Computed values

## stannite-type Cu₂CdSnTe₄, Ag at the Cu position, 1 out of 8
r2SCAN meta-GGA results
lattice constant a: 6.290 angstrom
unit-cell parameter c: 12.41 angstrom
average nearest-neighbor distance at the 4-coordinate dopant site: 2.754 angstrom
volume change per atom: 1.427 %

## Ti₃VO₈ in P2/m, N at the O position (site 4 of 4), 1 out of 32
GGA-PBEsol results
substitution energy: 3.73 eV

## CoCrAs₂ in Pmn2₁
GGA-PBEsol results
computed energy gap: 0.00 eV

## Ti₂InN, film, in (112̄0) orientation,, thickness ≈ 9 Å, indices referred to the ordered cell, Tl substituted for the outermost In
HSE06 hybrid DFT results
density of states within about 0.2 eV of the Fermi energy: 0.360 states/eV per atom

## Mg₂SnGeN₄ in Pmn2₁, In at the Sn position, 1 out of 4
r2SCAN meta-GGA results
substitution energy: 1.68 eV

## ZrTi₆Sb₆ in P6/mmm, (101̄1) face, 12.9 Å thick layer
optB88-vdW results
remark: doubtful: it includes the strain energy of another functional's geometry
E_surf: 1.18 J m⁻²

## Sr₂Sb₂Te, film, in (101) orientation,, thickness ≈ 12 Å, indices referred to the ordered cell, Bi substituted for the outermost Sb
r2SCAN meta-GGA results
electron affinity (EA): 2.24 eV

## MgZn4S4Se in Imm2
r2SCAN+SOC results
remark: doubtful: it includes the strain energy of another functional's geometry
E_f: -1.09 eV/atom